Simulation summary

Q: What does HISS give for Zr$_3$PdCu$_2$Al$_3$ (P31m)?
A: The average DOS within approximately ±0.4 eV of the Fermi level is 0.374 states/eV per atom.

Q: What does DFT-HSE06 give for a V$_{Y}^{0}$ center in Y$_6$In$_2$CO (Fm$\bar{3}$m) (periodic cell with 30 atoms)?
A: The average DOS within approximately ±0.4 eV of the Fermi level is 0.312 states/eV per atom.

Q: What does DFT-r2SCAN give for Cd substituting for Mg (site 2 of 6) in Mg4YCu (Cmmm) (1 in 32)?
A: The average DOS within approximately ±0.4 eV of the Fermi level is 0.493 states/eV per atom.

Task: estimate the HSE06+D3(BJ) result for a Cl$_{S}$ center (next to 1 Ti) in Ti$_2$Sn$_3$S$_6$Se$_4$ (P$\bar{1}$) (1 out of 12).
Answer: average DOS within approximately ±0.4 eV of the Fermi level 0.080 states/eV per atom

Q: What does DFT-HSE06 give for an Al$_{i}^{0}$ center in Sc$_2$CoAl$_8$ (P4/mmm) (periodic cell with 33 atoms)?
A: The average DOS within approximately ±0.4 eV of the Fermi level is 0.289 states/eV per atom.

Q: What does rVV10 give for ZrNb$_2$MoS$_8$ (Imm2) (remark: doubtful)?
A: The average DOS within approximately ±0.4 eV of the Fermi level is 0.589 states/eV per atom.

Q: What does DFT-r2SCAN give for SrPd$_4$Si$_2$ (P4$_2$/mnm)?
A: The average DOS within approximately ±0.4 eV of the Fermi level is 0.440 states/eV per atom.

Task: estimate the DFT-r2SCAN result for an As$_{i}^{0}$ center in SrAuAs (P$\bar{6}$m2) (periodic cell with 36 atoms) (remark: doubtful).
Answer: average DOS within approximately ±0.4 eV of the Fermi level 0.152 states/eV per atom

Task: estimate the DFT-PBEsol result for a V$_{F}^{0}$ center in a sheet of Ti$_2$CF$_2$ (periodic cell with 45 atoms).
Answer: average DOS within approximately ±0.4 eV of the Fermi level 0.358 states/eV per atom

Q: What does DFT-PBEsol give for Ni substituting for Zn in La3Pt4Zn4 (C2/m) (1 in 12)?
A: The average DOS within approximately ±0.4 eV of the Fermi level is 0.532 states/eV per atom.

Q: What does DFT-r2SCAN give for a neutral Zn vacancy (next to 1 Co, 2 Mg and 9 Zn) in MgCoZn11 (P-1) (26-atom cell)?
A: The average DOS within approximately ±0.4 eV of the Fermi level is 0.325 states/eV per atom.

Task: estimate the DFT-r2SCAN result for a Co$_{Pt}^{0}$ center (site 1 of 5) in VCoPt$_{14}$ (P4/mmm) (periodic cell with 32 atoms).
Answer: average DOS within approximately ±0.4 eV of the Fermi level 1.010 states/eV per atom, spin polarization ratio near the Fermi energy 2.17 %, net μ$_{spin}$ per cell 12.39 μ_B and max. atomic spin moment m$_s$ 2.367 μ_B

Task: estimate the DFT-r2SCAN result for a V$_{Se}^{0}$ center in B2 plutonium monoselenide (periodic cell with 32 atoms).
Answer: average DOS within approximately ±0.4 eV of the Fermi level 0.849 states/eV per atom, spin polarization ratio near the Fermi energy 96.62 %, net μ$_{spin}$ per cell 98 μ_B and max. atomic spin moment m$_s$ 5.446 μ_B

Task: estimate the DFT-PBEsol result for ZrAlMoN3 (I4mm).
Answer: average DOS within approximately ±0.4 eV of the Fermi level 0.399 states/eV per atom

Task: estimate the DFT-PBEsol result for Au$_3$SnSb$_2$ (I4/mmm).
Answer: average DOS within approximately ±0.4 eV of the Fermi level 0.434 states/eV per atom

Task: estimate the DFT-r2SCAN result for a V$_{Se}^{0}$ center in Y$_8$PtSe$_3$S$_4$ (R$\bar{3}$m) (periodic cell with 32 atoms).
Answer: average DOS within approximately ±0.4 eV of the Fermi level 0.480 states/eV per atom

Task: estimate the DFT-PBEsol result for BaMg6Ag2 (P4/mmm).
Answer: average DOS within approximately ±0.4 eV of the Fermi level 0.493 states/eV per atom

Q: What does DFT-r2SCAN give for PbCd4SeTe4 (Fmmm)?
A: The average DOS within approximately ±0.4 eV of the Fermi level is 0.313 states/eV per atom.

Task: estimate the DFT-r2SCAN result for ScCu$_2$O$_4$ (I4$_1$/a).
Answer: average DOS within approximately ±0.4 eV of the Fermi level 0.254 states/eV per atom, spin polarization ratio near the Fermi energy 89.49 % and max. atomic spin moment m$_s$ 0.340 μ_B

Task: estimate the DFT-HSE06 result for a Pb$_{Sn}$ center (site 3 of 3) in Sn$_5$BiSe$_6$ (C2/m) (1 out of 20) (remark: doubtful: the cells may differ in a second way, such as a distortion that only some of them made, so their differences needn't come from the stated change).
Answer: average DOS within approximately ±0.4 eV of the Fermi level 0.292 states/eV per atom

Task: estimate the HISS result for ordered In$_2$BiSe$_{0.25}$S$_{0.75}$ (C222).
Answer: average DOS within approximately ±0.4 eV of the Fermi level 0.249 states/eV per atom

Task: estimate the DFT-PBEsol result for a Ge$_{Si}$ center (site 1 of 3) in Zr$_2$Co$_3$Si$_5$ (C2/c) (1 out of 20).
Answer: average DOS within approximately ±0.4 eV of the Fermi level 0.363 states/eV per atom, spin polarization ratio near the Fermi energy -2.42 %, net μ$_{spin}$ per cell 1.013 μ_B and max. atomic spin moment m$_s$ 0.280 μ_B

Task: estimate the GAM result for Y$_2$PTe (R$\bar{3}$m).
Answer: average DOS within approximately ±0.4 eV of the Fermi level 0.360 states/eV per atom

Q: What does DFT-r2SCAN give for Pd$_5$Ge (C2/m)?
A: The average DOS within approximately ±0.4 eV of the Fermi level is 0.652 states/eV per atom.